Computed values

| formula | space group | case | functional | result | measured |
|---|---|---|---|---|---|
| rhombohedral Al$_{2}$SbAs | R3m, #160 | (0001) plane strained biaxially by -1.6% | PBE | out-of-plane strain normal to (0001) 0.814 % | - |
| hexagonal GaN | - | at p = 3 GPa | PBE0@PBE | computed minimum direct band gap 3.715 eV | GaN (P63mc) at ambient pressure: band gap 3.5 eV (bulk) |
| rhombohedral TiCaO$_{3}$ | R3m, #160 | - | AM05 | formation energy from the elements -3.3 eV per atom | TiCaO3 (Pnma): formation enthalpy -397.4 kcal/mol |
| trigonal HgCd$_{2}$STe$_{2}$ | P3m1, #156 | - | Stillinger-Weber (force field) | C44 19.75 GPa; ν$_{VRH}$ 0.305; longitudinal sound velocity v$_{l}$ (polycrystalline) 3.442 km s⁻¹; polycrystalline shear wave velocity 1.825 km s⁻¹; Debye temperature Θ$_{D}$ from the average sound velocity 194.0 K | - |
| hexagonal Cu$_{3}$S$_{2}$Se | P-6m2, #187 | (0001) plane strained biaxially by -4.5% | SevenNet-l3i5 (machine-learned potential) | energy relative to the unstrained structure 47.08 meV per atom; mean in-plane normal stress in the tension-positive convention -10.15 GPa | - |
| MoWSe$_{4}$ | - | ultrathin sheet | LDA | mean nearest-neighbor separation 2.501 Å; thickness d from the bottommost to the topmost atom 3.318 Å; lattice parameter a 3.243 Å; unit cell dimension b 5.618 Å; avg. NN distance at the Se site (3 neighbors) 2.502 Å | - |
| Nb3Mo3C4 | P4mm | - | r2SCAN | formation energy from the elements -0.4 eV per atom | - |
| tetragonal ZrGeO$_{4}$ | I-4m2, #119 | (110) plane strained biaxially by +1.5% | MS2 | computed minimum direct band gap 3.462 eV | - |
| cubic Sc$_{3}$BSn | Pm-3m, #221 | - | PET-OMat-S (machine-learned potential) | G$_{H}$ 68.84 GPa; Hill Young's modulus E$_{H}$ 164.0 GPa; C11 199.0 GPa; C12 33.18 GPa; C44 60.80 GPa; ν$_{VRH}$ 0.191 | - |
| HfMoN2 | P-6m2 | +1% biaxial strain in the (11-20) plane | CHGNet 0.3.0 (machine-learned potential) | energy relative to the unstrained structure 0.813 meV per atom; mean in-plane normal stress in the tension-positive convention 1.092 GPa | - |
| tetragonal Ni$_{9}$PtFeMn | P4mm, #99 | under +1.5% shear between [001] and [110] | SevenNet-0 (machine-learned potential) | energy relative to the unstrained structure 0.713 meV per atom; shearing stress (τ) 1.326 GPa | - |
| monoclinic ReMoSe$_{4}$ | Cm, #8 | at the lattice parameters of MoReTe$_{4}$ | LDA | electronic DOS in a window of about ±0.2 eV centered on the Fermi energy 0.479 states/eV per atom | - |
| orthorhombic Li$_{2}$SiO$_{3}$ | Cmc2$_{1}$, #36 | - | LDA | longest center-to-vertex distance in the Li coordination polyhedron 2.098 Å | - |
| monoclinic ZnNa$_{2}$SiO$_{4}$ | Pc, #7 | (001) plane strained biaxially by -1.2% | revPBE | electron band mass 0.43 m_0 | - |
| orthorhombic Os$_{2}$ThB$_{2}$ | Fddd, #70 | (010) plane strained biaxially by +0.5% | r2SCAN | electronic DOS in a window of about ±0.2 eV centered on the Fermi energy 0.280 states/eV per atom; energy relative to the unstrained structure 0.903 meV per atom; mean in-plane normal stress in the tension-positive convention 1.915 GPa | - |
| PbSe | - | ultrathin sheet, at the lattice parameters of SnSe | RPBE | computed bandgap energy 0.9 eV | - |
| orthorhombic SnSi$_{2}$O$_{6}$ | C222, #21 | at p = 4 GPa | HSE06@PBE | computed minimum direct band gap 5.134 eV | - |
| trigonal GeBi$_{3}$SbS$_{7}$ | P3m1, #156 | - | HSE03 | computed bandgap energy 0.9 eV | - |
| SnHg2SeTe2 | P-3m1 | - | PBEsol | formation energy from the elements -0.2 eV per atom | - |
| LiAuO | Fddd | -0.75% uniaxial strain along [100] | PBE | mean atomic volume 13 Å^3/atom | - |
| beta-Si3N4 | P63/m | +2% biaxial strain in the (0001) plane | GFN1-xTB (tight binding) | hole effective mass m$_{h}$* harmonically averaged over directions 1.831 m_0; energy relative to the unstrained structure 11.39 meV per atom; mean in-plane normal stress in the tension-positive convention 7.870 GPa | - |
| orthorhombic AgLuSe$_{2}$ | P2$_{1}$2$_{1}$2$_{1}$, #19 | under uniaxial strain of +1.2% in the [100] direction | PET-OMat-S (machine-learned potential) | energy relative to the unstrained structure 0.558 meV per atom; σ$_{uniaxial}$ (tensile > 0) 0.609 GPa | - |
| hexagonal ScB$_{2}$As$_{3}$ | P-6m2, #187 | - | PBE+D3(BJ) | electronic DOS in a window of about ±0.4 eV centered on the Fermi energy 0.436 states/eV per atom | - |
| tetragonal Ta$_{2}$NaLiO$_{6}$ | P4/mmm, #123 | - | PBEsol | computed bandgap energy 2.3 eV | - |